First-principles data

HISS+SOC predicts that B5PAs3Sb in R3m has a calculated energy gap of 1.25 eV.
HSE06 hybrid DFT predicts that Ag2CuSn in Pmmm (remark: doubtful: it relaxed to a cell whose proportions differ from the given one's by over 8%) has a frequency of the lowest Γ-point optical mode (negative values denote imaginary frequencies) of 56.95 1/cm.